Calculated properties

r²SCAN+U run on CeIn3Cl6 (No. 14) finished: cerium site moment = 0.99 μ_B
r2SCAN run on K4TlY3O8 (No. 166) finished: mean atomic volume = 16.0 Å^3/atom
r²SCAN+rVV10 run on La6PtAs2Se3 (No. 12) finished: net spin moment μ_S from a spin-orbit calculation = 0.44 μB per formula unit
r2SCAN run on CrIr5 (Cmmm) finished: CIELAB lightness L* = 87, CIELAB a* = 0.00, CIELAB yellow-blue coordinate b* = 0.00, chroma in the CIE L*a*b* colour space = 0.00
r2SCAN run on CaFe2Al9 (P6/mmm) finished: average partial charge on calcium by Bader partitioning = 1.40 e, average partial charge on iron by Bader partitioning = -4.90 e, average partial charge on aluminum by Bader partitioning = 0.93 e
r2SCAN run on TiTaWRh (No. 216) finished: CIELAB lightness L* = 85, CIELAB a* = -5, CIELAB yellow-blue coordinate b* = 2, chroma in the CIE L*a*b* colour space = 6
HSE06 run on Cs2CaVBr6 (No. 166) finished: calculated smallest direct gap = 4.13 eV
r²SCAN+U run on Li2CdNiF6 (No. 146) finished: electron effective mass m_n* (density of states) = 0.38 m₀, N_c at 300 K = 5.9e+18 cm^-3, spacing of the two lowest conduction bands in the spin channel of the CBM = 0.90 eV, opposite-spin CB edge relative to the overall CB minimum = 0.07 eV, m_h = 20 m₀, valence-band density-of-states effective mass = 21 m₀